Calculated properties

Task: estimate the r2SCAN+rVV10 with HSE06 band edges result for F on Se's site in Mg3Te2Se (Cc).
Answer: ε(+/0) − Ev 2.32 eV, Ec − ε(+/0) 0.88 eV, ε(0/−) − Ev 2.54 eV and Ec − ε(0/−) 0.67 eV

Task: estimate the DD-RSH-CAM result for an oxygen monovacancy in Tm4O4(BO3)Cl (P21/c) (atomic position 4e: 0.08, 0.62, 0.59) (remark: further charges may be stable; 4f levels left out).
Answer: ε(−/2−) − Ev 7.21 eV and Ec − ε(−/2−) 0.87 eV

Q: What does r2SCAN+rVV10 with HSE06 band edges give for Li on Ca's site in Ca6Bi2AsP (P21/c) (site 4e at 0.14 0.04 0.25) (remark: further charges may be stable)?
A: The ε(0/−) − Ev is 0.23 eV and the Ec − ε(0/−) is 1.14 eV.

Q: What does r2SCAN+rVV10 with HSE06 band edges give for a hydrogen interstitial in antifluorite dipotassium hexachloroplatinate?
A: The ε(+/0) − Ev is 1.99 eV, the Ec − ε(+/0) is 1.08 eV, the ε(0/−) − Ev is 2.41 eV and the Ec − ε(0/−) is 0.66 eV.